First-principles data

monoclinic AlCrB3(010) slab (Cm), film thickness 8.8 Å / PET-OMat-S (machine-learned potential) / surface energy: 2.34 J/m2
orthorhombic Ge2N2O(010) slab (Cmc21), film thickness 8.8 Å / WC / electron affinity: 4.82 eV
rhombohedral GeSb2Se2Te2 (R3m) / rev-vdW-DF2 / theoretical band gap: 0.41 eV
willemite-II Si3N4, neutral silicon-site vacancy (V_Si), Si-rich limit, 28-atom supercell / PBEsol+D3(BJ) (remark: doubtful: it includes the strain energy of another functional's geometry) / defect formation energy: 10.78 eV
trigonal ordered W0.5Mo0.5Se1.5Te0.5 (P3m1) / HSE06 / theoretical widest gap near the Fermi level: 1.123 eV / theoretical gap between filled and empty levels: 1.123 eV
monoclinic ordered WGe0.4Si1.6 (C2/m) / SevenNet-0 (machine-learned potential) / shear modulus (Hill average): 58.48 GPa / Young's modulus (Hill average): 159.9 GPa
hexagonal CdNiTi (P-62m), neutral titanium-site vacancy (V_Ti), vs. pure elements, 27 atoms/cell / r2SCAN (remark: doubtful: it includes the strain energy of another functional's geometry) / defect formation energy: 1.55 eV
GeSi3 (Amm2), Sb substituting for Ge, under +0.75% of biaxial strain in the (11-20) plane, 1 in 8 / revTPSS (remark: doubtful: it includes the strain energy of another functional's geometry) / substitution energy: 0.99 eV